First-principles data

crystal; symmetry; method; remark; ΔE_mix vs. Fm-3m Rb₂AgRhF₆ and Fm-3m K₂AgRhF₆ [meV per atom]
cubic KRbAgRhF₆; #216; OFR2; doubtful: the cell and its end members may not have kept one structure; 0.542